With PBEsol, we obtain for the (101) face of cobalt nickel silicide (Co₂NiSi₆) [I4/mmm, no. 139] (3.7 Å thick) (remark: doubtful: it includes the strain energy of another functional's geometry) a surface energy of 1.9 J/m².
With r²SCAN, we obtain for B3 AgCl a cell parameter a of 5.988 Å, a ρ_calc of 4.435 g cm⁻³, an average nearest-neighbor distance ⟨dNN⟩ of 2.593 Å and a Cl–neighbour distance averaged over the 4 closest atoms of 2.593 Å. Experiment gives AgCl (Fm-3m) a density of 5.56 g/cm³ (single crystal, 293 K).
Calculations on a neutral V_N center (next to 3 Sc and 3 Y) in yttrium scandium nitride (Y₂Sc₃N₅) [C2/m, no. 12] (relative to the pure elements, supercell of 30 atoms) with PBE (remark: doubtful: it includes the strain energy of another functional's geometry) yield a ΔEf of 3.7 eV.
Calculations on the (001) face of hafnium tin oxide (HfSnO₄) [P2₁/c, no. 14] (5.3 Å thick) with PBEsol yield an E_vac − E_VBM of 6.9 eV.
With r²SCAN, we obtain for Cd12S9Te2Se [P31m] a volume per atom of 27 Å³/atom.
Calculations on a two-dimensional structure of indium aluminum selenide (InAlSe₂) with r²SCAN (remark: doubtful) yield an electron affinity χ of 4.3 eV.
With LAK, we obtain for a neutral Cᵢ center in Hf₂NbCN₂ [P3m1, no. 156] (24-atom simulation cell) a DOS within ~0.4 eV of EF of 0.270 states/eV per atom.
Calculations on magnesium tin selenide (MgSn₃Se₄) [Pm-3m, no. 221] with MACE-MPA-0 (machine-learned potential) yield an arithmetic mean of the Voigt and Reuss shear moduli of 19.74 GPa, a modulus of elasticity (Hill average) of 52.03 GPa, a highest phonon frequency at q = 0 for the cell used in the calculation of 96.64 cm^-1, a Hill-averaged Poisson ratio of 0.318, a speed of sound (longitudinal, polycrystalline) of 3.659 km/s and an isotropic aggregate VS of 1.892 km/s.
With MACE-MPA-0 (machine-learned potential), we obtain for Al4SbAs3 [P-43m] an arithmetic mean of the Voigt and Reuss shear moduli of 30.44 GPa, a modulus of elasticity (Hill average) of 79.80 GPa, a highest phonon frequency at q = 0 for the cell used in the calculation of 328.0 cm^-1, a mixing enthalpy with respect to F-43m AlAs and F-43m AlSb of 27.98 meV atom⁻¹, a Hill-averaged Poisson ratio of 0.311 and a HV (empirical estimate) of 4.596 GPa.
Calculations on a film with its surfaces parallel to the (111) planes of Cr (~11 Å thick, outermost Cr replaced by Fe) with PBEsol (remark: doubtful) yield an average nearest-neighbor distance ⟨dNN⟩ of 2.353 Å, a thickness excluding van der Waals radii of 10.25 Å and a nearest-neighbor distance between a substituted site and the rest of the film of 2.271 Å.
With optB88-vdW, we obtain for Ge substituting for Si (site 1 of 4) in ZrTi2PtSi4 [Pm] (1 in 16) a DOS within ~0.4 eV of EF of 0.593 states/eV per atom.
Calculations on a neutral V_Sn center in intermetallic KInSn [F-43m, no. 216] (24-atom simulation cell) with PBE+D3 yield a DOS within ~0.4 eV of EF of 0.276 states/eV per atom.
With LDA, we obtain for the (100) surface of Pd2HgCoO4 [C2/m] (17.7 Å film) a surface energy of 2.1 J/m².
Calculations on the (110) surface of AgCuAl2 [P4mm] (4.0 Å film) with PBE yield an E_vac − EF of 4.4 eV.
Calculations on the (110) surface of AlSb [Cmcm] (4.2 Å film) with PBEsol (remark: doubtful) yield a DOS within ~0.2 eV of EF of 0.151 states/eV per atom.
Calculations on the (11-20) surface of Sn2GeSTe2 [P3m1] (4.2 Å film) with r²SCAN yield an electron affinity χ of 3.7 eV.